NaB2N2 [Pmc21] by r2SCAN+rVV10 => magnetic moment 0.00 μB/atom
YCoB4 [Pbam] by r2SCAN => magnetic moment 0.00 μB/atom